Computed values

According to ωB97M-V/SMD//B3LYP-D4, silicon oxidation by aqueous H2O2 in the cluster approximation (Si-Si bond of Si(SiH3)2(OH)-SiH3) (3 additional explicit water molecules, 1 M etchant, stepwise oxidation) (remark: this method missed its lab check) has a Gibbs energy of the reactant complex relative to the separated reactants (25 °C) of 23.1 kJ/mol, a Gibbs energy of the intermediate relative to the separated reactants (adduct, 25 °C) of 82.6 kJ/mol, a Gibbs energy of the second transition state relative to the separated reactants (Si-O forms, Si-Si breaks, O-O breaks and 3 H transfers, 25 °C) of 103.2 kJ/mol and a Gibbs energy of the product complex relative to the separated reactants (25 °C) of -497.7 kJ/mol.

According to PBE0-D3(BJ)/SMD//B3LYP-D4, the aqueous cleavage of the As-O bond of As(OH)2-OAs(OH)2 (a cluster model of the native oxide of a III-V compound of As) by HF2⁻ (reactants plus 3 explicit H2O, etchant conc. 1 M, direct non-adduct route) (remark: this method missed its lab check) has a Gibbs energy of the reactant complex relative to the separated reactants (25 °C) of 1.4 kJ/mol, a Gibbs energy of the transition state relative to the separated reactants (As-F forms, As-O breaks and H transfer, 25 °C) of 59.4 kJ/mol and a Gibbs energy of the product complex relative to the separated reactants (25 °C) of 6.6 kJ/mol.